e + SiHF₂I → H + SiF₂I+ + 2e (dissociative ionization, gas phase)
functional: ωB97M-V//ωB97X-D3(BJ)
remark: not checked against measurements
thermochemical threshold energy at 0 K: 12.03 eV

InGaZnO₄ (amorphous, quench rate = 3 K/ps), O atom (neighbours Ga at 1.93 Å (which has 4 O), Ga at 1.98 Å (5 O), Zn at 2.06 Å (4 O), In at 2.33 Å (6 O); 2.44 Å from the defect) at an O vacancy (charge 0; the missing O was bonded to 1 In, 1 Ga and 2 Zn; nearest metals Zn at 1.4 Å, Zn at 1.7 Å, In at 2.3 Å, Ga at 2.7 Å and Ga at 3.1 Å)
functional: r²SCAN
remark: not checked against measurements; a learned potential made the glass; includes a lasting rearrangement of the glass; with the core hole its sign may differ
initial-state O 1s binding-energy shift (relative to its element's mean in the defect-free film): 0.86 eV
initial-state O 1s binding-energy shift (relative to the same atom without the defect): 0.73 eV

baddeleyite-type HfO₂, hafnium-site vacancy, charge -1, spin 1/2, about C1 symmetry, nucleus: O with 2 Hf at 1.91 to 1.96 Å, 2.55 Å from the atom with the most spin
functional: r2SCAN on HSE06 geometries
remark: the state is in doubt; in a test radical the isotropic part was over 25% off the all-electron value
isotropic ¹⁷O hyperfine coupling a: -8.50 MHz
axial ¹⁷O hyperfine coupling b (A∥ = a + 2b): -5.71 MHz

Mo(110) (clean surface), reaction MoO2Br2 → MoO2Br* + Br* at a full inhibitor layer of acetic acid (bound by AcOH → C2H3O* + O* + ½ H2; 3.9 per nm²), 10 Pa gas pressure, 1.54 nm² cell
functional: transition-state theory on optB88-vdW//r2SCAN+rVV10
remark: not checked against measurements; an unconfirmed saddle; the product can fall back, so it assumes a further step that takes 1 s; with estimated vibrations
log10 of the net rate per site in s⁻¹, ignoring competing reactions (250 °C): 1.3
log10 of the net rate per site in s⁻¹, ignoring competing reactions (400 °C): 0.3
log10 of the net rate per site in s⁻¹, ignoring competing reactions (550 °C): -2.3

isolated neutral O–Os diatomic system, lowest-energy electronic solution found, interaction potential in units of the bare nucleus–nucleus Coulomb energy
functional: scalar-relativistic r2SCAN
remark: not checked against measurements
screening function (0.2 Å apart): 0.217
screening function (0.25 Å apart): 0.166
screening function (0.3 Å apart): 0.129
screening function (0.35 Å apart): 0.101
screening function (0.4 Å apart): 0.0793
screening function (0.45 Å apart): 0.0634

Cu(111) (clean surface), reaction HCOOH → CHO2* + H* (by C-H scission), lateral cell area: 0.88 nm²
functional: optB88-vdW//r2SCAN+rVV10
remark: not checked against measurements
reaction energy (from the separated reactants to the adsorbed products): 0.05 eV

cyclo[C(CH₃)(SiI₃)CHCHCHCH]* → MeCp* + SiI₃* on Si-terminated PtSi(011) (b < a < c)
functional: RPBE//rev-vdW-DF2
remark: not checked against measurements; a pose with a barely broken bond is lower
reaction energy (each species adsorbed separately): -0.92 eV

bare W(110) slab, surface W atom (bonded to 10 W, and to 2 C and Mo of the adsorbate; level with the adsorbate-free surface's top heavy atom) beside the adsorbed product of the step Mo(CO)6 → Mo(CO)5* + CO*, adsorbed at a surface density of 0.88 × 10¹⁴ per cm²
functional: RPBE ΔSCF on r2SCAN+rVV10 geometries
remark: its lab check passed, but had no case like this; the product may have lower forms
core-level W 4f7/2 binding energy (from the Fermi level, calibrated to one measured line): 31.05 eV
core-level W 4f7/2 binding-energy shift (relative to the substrate's own line): -0.34 eV